Calculated properties

PBE predicts that bcc Fe (space group Im-3m) has a DOS near EF (about ±0.2 eV) of 0.897 states/eV per atom, a Fermi velocity averaged over the Fermi surface of 4.185 10⁵ m/s, a spin polarisation in the vicinity of the Fermi level of 48.51 % and a largest on-site spin moment of 2.146 Bohr magnetons. Experimentally, it has an ordered moment of 2.18 μB (for Fe, net of 3d and 4s parts, neutron diffraction).
RPBE gives an isolated sheet of MoS4Zr a DOS near EF (about ±0.2 eV) of 0.569 states/eV per atom.